r²SCAN+U gives wadsleyite-type Mn$_2$GeO$_4$ a theoretical least direct gap of 1.07 eV.
hybrid DFT (HSE06) gives C$_{17}$H$_{14}$Cl$_2$O$_3$ (P-1) a theoretical least direct gap of 2.74 eV and a theoretical band gap with spin-orbit coupling of 2.73 eV.